cesium copper chromium fluoride CsCuCrF6 (#74)
functional: r²SCAN+rVV10
cell volume per atom: 15.0 Å3/atom

ClF3 (#44)
functional: r²SCAN+rVV10
lattice energy UL: 36.4 kJ/mol
lattice energy without the van der Waals correction: 17.4 kJ/mol

Ra3AsI3 (#161)
functional: r²SCAN+rVV10
formation energy from the elements: -1.81 eV atom⁻¹

lanthanum molybdenum nitride LaMo4N5 (#123), non-spin-polarized
functional: DFT-r2SCAN
cell volume per atom: 12.4 Å3/atom

HfPtGa intermetallic (#194), non-spin-polarized
functional: DFT-r2SCAN
cell volume per atom: 16.8 Å3/atom

Bi2CoO6 (P42/mnm)
functional: r²SCAN+U
formation energy from the elements: -1.09 eV atom⁻¹

Th2S3-type Ti2O3
functional: DFT-PBE
formation energy from the elements: -2.83 eV atom⁻¹
measured: Ti2O3 (β, R-3c): formation enthalpy = -1520.9 kJ/mol (298 K)

Na2Cd3Pb intermetallic (#194)
functional: DFT-r2SCAN
cell volume per atom: 26.1 Å3/atom

cesium gold chloride Cs2AuCl (#123)
functional: r²SCAN+rVV10
net magnetization: 0.00 μB per atom

BeLiPO4 (#82), gap: G0W0
functional: the Bethe-Salpeter equation (on r²SCAN's bands, from G0W0's gap)
computed excitation energy of the lowest bright exciton (using the G0W0 quasiparticle gap): 9.53 eV

SrS·2H2O (#99)
functional: DFT-HSE06
computed minimum direct band gap: 4.96 eV

CdSc2Se4 (P-3m1), no spin
functional: r²SCAN+rVV10
theoretical density: 4.74 g/cm^3
cohesive energy Ec: 4.48 eV atom⁻¹

Li2Mg3Pb2 intermetallic (#72)
functional: DFT-r2SCAN
theoretical density: 5.15 g/cm^3
formation energy with respect to competing phases: 12 meV per atom
cohesive energy Ec: 2.25 eV atom⁻¹
density of states at the Fermi level: 0.094 per eV per atom

LiPd2Cd intermetallic (#225)
functional: DFT-r2SCAN
cell volume per atom: 15.4 Å3/atom

Sc2CuAl3 intermetallic (#194)
functional: DFT-r2SCAN
maximum magnetic moment on an individual atom: 0.10 Bohr magnetons
Js: 0.04 T
modulus of the electron spin polarization P(EF): 13 %
energy advantage of parallel spin alignment over the best alternative arrangement: 0.0 meV per magnetic atom

CaZrBi intermetallic (#129)
functional: DFT-r2SCAN
formation energy from the elements: -0.72 eV atom⁻¹